r2SCAN+rVV10 gives a surface N atom (bonded to 3 Al, and to Si of the adsorbate; level with the adsorbate-free surface's top heavy atom; one of 2 alike) beside reacted Si2H6 (split into H4Si2 (on N) and 2 × H (on Al)) on bare, unpassivated (101̄0) AlN (coverage 1.08 per nm²) (remark: other products may be lower) a shortest N–Al bond length of 1.90 angstrom, a longest N-Al bond distance of 1.98 angstrom and a distance from surface N to the bonded Si atom of the adsorbate of 1.73 angstrom.